Calculated properties

[DFT (r2SCAN)] IrRu₄Y₂B₄ (Fmmm, no. 69), Mössbauer hyperfine parameters of 193Ir: Ir quadrupole splitting = -3.86 mm/s, EFG tensor eigenvalue Vzz for Ir = -22.9 ×10²¹ V/m², EFG asymmetry parameter η at the Ir site = 0.76
[DFT (r2SCAN)] PtIrRhV (Pmmm, no. 47): EFG tensor eigenvalue Vzz for Ir = -5.62 ×10²¹ V/m², EFG asymmetry parameter η at the Ir site = 0.23, absolute value of eQV_zz/h at the iridium nucleus = 111 MHz, frequency of the uppermost Ir NQR line = 55.9 MHz, EFG tensor eigenvalue Vzz for Pt = 3.95 ×10²¹ V/m², EFG asymmetry parameter η at the Pt site = 0.71
[DFT (r2SCAN)] PtPd₄Sc₅ (P4/mmm, no. 123): EFG tensor eigenvalue Vzz for Pt = -3.05 ×10²¹ V/m², EFG asymmetry parameter η at the Pt site = 0.00
[DFT (r2SCAN)] Cu₃IrLa₄ (Pmm2, no. 25): EFG tensor eigenvalue Vzz for Ir = -21.7 ×10²¹ V/m², EFG asymmetry parameter η at the Ir site = 0.08, absolute value of eQV_zz/h at the iridium nucleus = 427 MHz, frequency of the uppermost Ir NQR line = 214 MHz
[DFT (r2SCAN)] chalcopyrite AlCuS₂: maximum Pockels coefficient r_max = 0.16 pm/V, maximum n³r = 2.34 pm/V, largest electro-optic n³r normalised to the permittivity along the field = 0.30 pm/V
[r2SCAN + spin-orbit coupling] NdKTe₂ (R3̄m, no. 166): intrinsic thermopower at 600 K = -54 uV/K
[DFT (r2SCAN)] IrRhNiCr (Pmm2, no. 25): EFG tensor eigenvalue Vzz for Ir = 10.3 ×10²¹ V/m², EFG asymmetry parameter η at the Ir site = 0.26
[DFT (r2SCAN)] BaSi₇P₁₀ (P1, no. 1): root-mean-square displacement of barium atoms along a at 298 K = 0.122 Å, root-mean-square displacement of barium atoms along b at 298 K = 0.117 Å, root-mean-square displacement of barium along the c axis at 298 K = 0.124 Å, root-mean-square displacement of silicon atoms along a at 298 K = 0.080 Å, root-mean-square displacement of silicon atoms along b at 298 K = 0.081 Å, root-mean-square displacement of silicon along the c axis at 298 K = 0.082 Å
[r2SCAN+rVV10] hexagonal SrTa₄O₁₁ (112̄0) with an orthorhombic Ag₃Sn (100) overlayer: interfacial dipole = 0.33 eV
[DFT (r2SCAN)] ErSb in contact with ZnO (0001̄): energy per unit interface area = -2.36 J m-2
[hybrid DFT (HSE06)] orthorhombic Ca2Si (Pnma), Si vacancy (remark: further charges may be stable): (+2/+1) defect level above the top of the valence band = 0.50 eV, (+2/+1) defect level below the bottom of the conduction band = 0.21 eV
[r2SCAN+rVV10] I-42d ZnSnSb2(100) on F-43m AgI(100), fit 2 (remark: not checked against measurements): conduction band step from AgI to ZnSnSb₂ = -0.12 eV